| compound | space group | method | remark | result |
|---|---|---|---|---|
| LaNi2N2 | I-4m2 | r2SCAN meta-GGA | the magnetic order is undecided | largest atom-resolved magnetic moment 0.52 μB; net magnetization 0.00 T; Fermi-level spin polarization magnitude 0.0 %; min(E_non-FM) − EFM -4 meV per magnetic atom |
| CaFeH3 | Pm-3m | r2SCAN meta-GGA | - | largest atom-resolved magnetic moment 0.91 μB; net magnetization 0.27 T; Fermi-level spin polarization magnitude 75 %; min(E_non-FM) − EFM 128.4 meV per magnetic atom |
| CePdBi | F-43m | r²SCAN+rVV10 | the magnetic order is undecided | largest atom-resolved magnetic moment 0.98 μB; net magnetization 0.00 T; min(E_non-FM) − EFM 0.0 meV per magnetic atom |
| BaN2 | P3121 | r2SCAN meta-GGA | - | largest atom-resolved magnetic moment 0.21 μB; net magnetization 0.00 T; Fermi-level spin polarization magnitude 0.0 %; min(E_non-FM) − EFM -33 meV per magnetic atom |